r2SCAN+rVV10 predicts that a fcc Pt(111)/hexagonal La$_{10}$Si$_{8}$O$_{3}$(10$\bar{1}$0) junction has a work of separation W$_{sep}$ of 3.89 J/m^2, a minimum distance across the interface d$_{min}$ of 2.34 Å and a work function of Pt minus that of La$_{10}$Si$_{8}$O$_{3}$ of 2.73 eV. r2SCAN+rVV10 with HSE06 band edges predicts that a GeH/SiH van der Waals heterostructure (remark: this method failed a lab check: barrier for holes) has an E$_{v}$(SiH) - E$_{v}$(GeH) of -0.445 eV. r2SCAN+rVV10 gives a cubic KBr(100)/orthorhombic Rb$_{2}$P$_{3}$(001) junction a work of separation W$_{sep}$ of 0.166 J/m^2, a minimum distance across the interface d$_{min}$ of 3.57 Å and an interfacial dipole of 0.196 eV. r2SCAN+rVV10 with HSE06 band edges gives SnS2 on Mo0.5W0.5Se2 (remark: this method failed a lab check: barrier for holes) an E$_{v}$(Mo$_{0.5}$W$_{0.5}$Se$_{2}$) - E$_{v}$(SnS$_{2}$) of 1.91 eV.